| formula | functional | remark | result | measured |
|---|---|---|---|---|
| Au/CdS (0001) | r²SCAN with HSE06 band edges | this method failed a lab check: a barrier's change between two contacts on one III–V crystal; this method failed a lab check: a barrier's change between two nitrides or other such compounds on Si or Ge | Schottky barrier Φn 0.85 eV; Schottky barrier Φp 1.31 eV | Au on CdS: Schottky barrier for electrons 0.78 eV (298 K, vacuum-cleaved surface, photoresponse) |
| ErSi on ZnO(0001) | r²SCAN with HSE06 band edges | this method failed its lab check; 4f levels left out | Schottky barrier Φn -0.97 eV; Schottky barrier Φp 3.47 eV | - |
| amorphous Ca2Nb2O7 on 4H-SiC | r²SCAN with hybrid band edges | a learned potential made the glass; this method failed a lab check: barrier for electrons | electron barrier height -0.298 eV | - |
| TaTe2/SiGe (110) | r²SCAN with HSE06 band edges | this method failed its lab check | Schottky barrier Φn 0.53 eV; Schottky barrier Φp 0.50 eV | - |
| NbTe4 (100) on top of YTaO4 (11-1) | r²SCAN+rVV10 with HSE06 band edges | this method failed a lab check: a barrier's change between two metals on one substrate | Schottky barrier Φn 1.92 eV; Schottky barrier Φp 3.71 eV | - |
| CaSi/Si (111), with S segregated at the interface | r²SCAN with HSE06 band edges | this method failed its lab check | Schottky barrier Φn 0.72 eV; Schottky barrier Φp 0.40 eV | - |
| Ta2AlC (0001) on top of Ca2Ge (001) | r²SCAN+rVV10 with HSE06 band edges | this method failed a lab check: a barrier's change between two metals on one substrate | Schottky barrier Φn 0.67 eV; Schottky barrier Φp 0.03 eV | - |
| TaSi2 (0001) on top of InGaAs2 (100) [zincblende (110)] | r²SCAN+rVV10 with HSE06 band edges | this method failed a lab check: a barrier's change between two metals on one substrate | Schottky barrier Φn -0.10 eV; Schottky barrier Φp 0.66 eV | - |
| PtTe2 (0001) on top of MgF2 (101) | r²SCAN+rVV10 with HSE06 band edges | this method failed a lab check: a barrier's change between two metals on one substrate | Schottky barrier Φn 3.79 eV; Schottky barrier Φp 5.84 eV | - |
| TaC (100) on top of cubic GeTe (100) | r²SCAN+rVV10 with HSE06 band edges | this method failed a lab check: a barrier's change between two metals on one substrate | Schottky barrier Φn 0.20 eV; Schottky barrier Φp 0.08 eV | - |
| Ta3B4/diamond (110) | r²SCAN with HSE06 band edges | this method failed its lab check | Schottky barrier Φn 4.36 eV; Schottky barrier Φp 0.93 eV | - |
| 1L ZrSe2/Ti (11-20) | r²SCAN+rVV10 with HSE06 band edges | the sheet didn't stay whole; this method failed a lab check: a barrier's change between two contacts, against spectra | Schottky barrier Φn 0.658 eV; Schottky barrier Φp 0.385 eV | - |